DFT results

| crystal | symmetry | system | measured | functional | remark | surface energy σ [J/m2] |
|---|---|---|---|---|---|---|
| (110)-oriented cubic MgScPtAu surface | F-43m, No. 216 | 6.9 Å film | - | r²SCAN | - | 1.2 |
| (010)-oriented orthorhombic TaAu$_{5}$ surface | Amm2, No. 38 | 4.2 Å film | - | HSEsol | doubtful: it includes the strain energy of another functional's geometry | 1.5 |
| (001)-oriented monoclinic Pd$_{8}$Cu$_{2}$In surface | C2/m, No. 12 | 11.8 Å film | - | r²SCAN | - | 1.8 |
| (001)-oriented tetragonal GaP surface | P4$_{2}$/mnm, No. 136 | 3.8 Å film | GaP (F-43m): surface energy = 2 J/m² (single crystal, (111) face, indentation bend fracture) | HSE06 | - | 0.6 |